Computed values

## HfTa$_2$C$_2$ (hafnium tantalum carbide) [Immm, No. 71], (010) facet, d$_{slab}$ = 8.6 Å
HSE06 results
calculated band gap: 0.0 eV

## NaErCl4 [P2/c]
HSE06 results
remark: doubtful: the run may have ended in a false, metastable or unconverged electronic or spin state
calculated band gap: 5.0 eV

## intermetallic Au$_4$InGa$_2$ [R$\bar{3}$m, No. 166], (10$\bar{1}$1) facet, d$_{slab}$ = 7.3 Å
HSE06 results
calculated band gap: 0.0 eV

## intermetallic Ba$_2$RhPdGa [P4/nmm, No. 129]
HSE06 results
calculated band gap: 0.0 eV

## V$_2$WSi$_6$ (vanadium tungsten silicide) [C222, No. 21]
PBEsol results
calculated band gap: 0.0 eV

## AgBiF$_4$ (silver bismuth fluoride) [P4/mmm, No. 123], (101) facet, d$_{slab}$ = 9.8 Å
HSE06 results
calculated band gap: 4.2 eV

## Sn$_3$As$_2$S$_6$ [P$\bar{3}$, No. 147], (10$\bar{1}$1) facet, d$_{slab}$ = 13.2 Å
HISS results
calculated band gap: 1.9 eV

## HfZrSe$_4$ (hafnium zirconium selenide) [P2/m, No. 10]
PBE0-1/3 results
calculated band gap: 2.1 eV

## intermetallic ZrRhGa [P$\bar{6}$2m, No. 189]
HSE12s results
calculated band gap: 0.0 eV

## intermetallic Pd$_6$Ag$_5$Bi [Cmmm, No. 65], (010) facet, d$_{slab}$ = 18.7 Å
HSEsol results
calculated band gap: 0.0 eV

## WMo2O8 [P-3m1], sheet, 2 layers
r²SCAN+rVV10 results
calculated band gap: 0.0 eV

## MoNiCu [P-6m2], (11-20) surface, 8.2 Å film
HISS results
calculated band gap: 0.0 eV

## intermetallic Nb$_2$PtGa$_3$ [P6$_3$/mmc, No. 194], (10$\bar{1}$0) facet, d$_{slab}$ = 8.9 Å
PBEsol results
calculated band gap: 0.0 eV

## intermetallic RhCu$_8$ [I4/mmm, No. 139], (110) facet, d$_{slab}$ = 21.5 Å
vdW-DF2 results
calculated band gap: 0.0 eV

## Rb$_2$NbVO$_2$I$_8$ [P$\bar{1}$, No. 2]
rev-vdW-DF2 results
calculated band gap: 0.0 eV

## Mg2Zn3S3Te2 [R3m], (11-20) surface, 6.1 Å film
HSEsol results
calculated band gap: 3.1 eV

## NbNi$_4$P$_2$ (niobium nickel phosphide) [P4$_2$/mnm, No. 136], (001) facet, d$_{slab}$ = 3.5 Å
PBEsol+DMFT results
calculated band gap: 0.0 eV

## SrRuRhP2 [I-4m2], (100) surface, 7.9 Å film
HSE03 results
calculated band gap: 0.0 eV

## K$_2$CeCuAgS$_4$ [Cm, No. 8]
HSE06 results
calculated band gap: 1.4 eV

## intermetallic Ta$_5$Rh$_4$Pd [P4/mmm, No. 123], (101) facet, d$_{slab}$ = 5.6 Å
HSE03 results
calculated band gap: 0.0 eV

## BaPd$_2$InGe (barium palladium indium germanide) [P4/nmm, No. 129], (100) facet, d$_{slab}$ = 6.7 Å
PBEsol+DMFT results
calculated band gap: 0.0 eV

## intermetallic Au$_4$AgSn [C2/m, No. 12], (100) facet, d$_{slab}$ = 9.6 Å
HSE06 results
calculated band gap: 0.0 eV

## intermetallic NbW$_2$Mo$_4$ [I4mm, No. 107]
HSE06 results
calculated band gap: 0.0 eV

## TaWCN [P$\bar{6}$m2, No. 187]
HSE06 results
calculated band gap: 0.0 eV

## Be$_8$SeO$_7$ [P3m1, No. 156]
DD-RSH-CAM results
calculated band gap: 7.0 eV

## luzonite AlGa$_3$As$_4$
PBEsol+D3(BJ) results
calculated band gap: 0.7 eV
experiment: Ga0.75Al0.25As (alloy, F-43m): band gap = 1.81 eV (film, 300 K, direct, reflectivity)

## intermetallic TiNb$_5$Mo$_6$ [Immm, No. 71], (001) facet, d$_{slab}$ = 6.8 Å
HSE06 results
calculated band gap: 0.0 eV

## intermetallic AuSn$_2$ [C2/c, No. 15], (001) facet, d$_{slab}$ = 10.7 Å
PBEsol results
calculated band gap: 0.0 eV
experiment: bulk AuSn2 (Pbca): band gap = 0 eV (a metal, no gap)

## Pt4NiAg [P4/mmm]
HSE03 results
calculated band gap: 0.0 eV

## Y$_2$SbTe [P4/mmm, No. 123], (110) facet, d$_{slab}$ = 12.2 Å
r2SCAN results
calculated band gap: 0.0 eV

## RbLaSe2 [R-3m]
HSE06 results
calculated band gap: 3.0 eV

## intermetallic HfZrAg [I4mm, No. 107], (100) facet, d$_{slab}$ = 4.8 Å
r2SCAN results
calculated band gap: 0.0 eV